First-principles data

Q: What does LDA give for a neutral Te antisite on the Pb site (site 7 of 7) in Pb7S5SeTe (#44) (28-atom cell)?
A: The total magnetization of the cell is 0.000 μ_B and the largest on-site spin moment is 0.000 μ_B.

Task: estimate the PBEsol+DMFT result for the (100) surface of FeIr2 (C2/m) (9.3 Å film) (remark: not the ground state).
Answer: largest lasting magnetic moment of any d shell in the paramagnetic regime 1.541 μ_B, largest equal-time local magnetic moment of any d shell 2.283 μ_B and quasiparticle mass renormalisation 2.246

Task: estimate the r²SCAN result for ordered Mg0.5Zn0.5Ga3 (#123).
Answer: a 4.117 Å and unit cell dimension c 8.200 Å

Q: What does r²SCAN give for Hf3Se4Te2 (#12) (remark: doubtful: it includes the strain energy of another functional's geometry)?
A: The formation enthalpy is -1.4 eV per atom.

Experimentally, Fe2S3 (phase not stated) has a density of 4.3 g/cm³ (given as specific gravity).
Task: estimate the GGA-PBEsol result for Fe2S3 (R-3c).
Answer: ρ 5.252 g/cm³, mean nearest-neighbour distance 2.211 Å, a 5.763 Å, unit cell dimension c 13.71 Å and average distance between S and its 4 nearest neighbours 2.222 Å

Q: What does GGA-PBEsol give for ordered Hg0.75Cd0.25Se0.125S0.375Te0.5 (#6)?
A: The volume is 30 Å3/atom.

Q: What does TPSS give for NiPO4 (nickel(III) phosphate) (#109) (remark: doubtful: it includes the strain energy of another functional's geometry)?
A: The formation enthalpy is -1.3 eV per atom.

Q: What does r²SCAN give for the (11-20) surface of MoNi2Si3 (R3m) (3.7 Å film)?
A: The surface energy is 1.8 J/m².

Q: What does HSE give for the LiBiF4 (101) surface (#88) (4.8 Å film)?
A: The mean nearest-neighbour distance is 1.933 Å, the z_max − z_min of the slab's atomic positions is 3.877 Å and the shortest interatomic distance is 1.822 Å.

Task: estimate the sX-LDA result for Ge on the In site in a sheet of InSiTe3 (1 in 6) (remark: doubtful: the run may have ended in a false, metastable or unconverged electronic or spin state).
Answer: ionization potential 5.5 eV

Q: What does HISS give for the BaIn3Bi (100) surface (#107) (9.8 Å film) (remark: doubtful: the cells may differ in a second way, such as a distortion that only some of them made, so their differences needn't come from the stated change)?
A: The workfunction is 3.8 eV.

Q: What does MACE-MPA-0 (machine-learned potential) give for LaY2In (#119)?
A: The stiffness matrix element C44 is 30.72 GPa, the VRH Poisson's ratio is 0.246, the longitudinal sound velocity vl (polycrystalline) is 3.565 km/s, the transverse sound velocity vt of the polycrystalline aggregate is 2.068 km/s and the Debye temperature from elastic constants is 219.8 K.

Q: What does r2SCAN+rVV10 give for CrPd2O6 (#12)?
A: The a is 12.23 Å, the b-axis lattice constant is 2.983 Å, the unit cell dimension c is 5.526 Å, the ρ is 5.978 g/cm³, the mean nearest-neighbour distance is 1.959 Å and the conventional unit-cell parameter β is 95.89 deg.

Task: estimate the LDA result for the (110) surface of Ni3CuAl2 (P4/mmm) (8.2 Å film).
Answer: electronic density of states near the Fermi level (within about 0.2 eV) 0.510 states/eV per atom

Task: estimate the r²SCAN result for Cs5F4Cl (#12) (remark: doubtful).
Answer: reciprocal of the direction-averaged inverse hole effective mass 5.417 m0

Task: estimate the MACE-MPA-0 (machine-learned potential) result for PbSnSSe (#160).
Answer: volume 28 Å3/atom

Task: estimate the r²SCAN result for Ta4GaTe2Se2S4 (#44).
Answer: ρ 7.425 g/cm³, mean nearest-neighbour distance 2.429 Å, a 7.464 Å, b-axis lattice constant 7.576 Å, unit cell dimension c 10.56 Å and average nearest-neighbor distance for tellurium atoms 2.559 Å

Q: What does rVV10 give for V5W3 (Cmmm)?
A: The calculated Eg is 0.0 eV.

Task: estimate the r²SCAN result for the Zr2ZnSi (010) surface (#38) (5.7 Å film).
Answer: mean nearest-neighbour distance 2.592 Å, z_max − z_min of the slab's atomic positions 3.822 Å and shortest interatomic distance 2.438 Å

Task: estimate the r²SCAN result for the (11-20) surface of InBi (indium bismuthide) (#187) (8.6 Å film).
Answer: workfunction 4.2 eV

Q: What does GGA-PBEsol give for the RuIr (11-20) surface (#187) (6.8 Å film)?
A: The electronic density of states near the Fermi level (within about 0.2 eV) is 1.457 states/eV per atom.

Q: What does PET-OMat-S (machine-learned potential) give for V3W2Al (#123)?
A: The bulk modulus B is 191 GPa.

Task: estimate the GGA-PBEsol result for Cu on the Au site (3-fold site) in Sr3Au4Al2 (#12) (1 in 12).
Answer: substitutional energy 1.3 eV

Task: estimate the GGA-PBEsol result for a neutral Al-on-In antisite (site 1 of 2) in InGa2AlP4 (Amm2) (32-atom cell, from the pure elements).
Answer: E_f -0.8 eV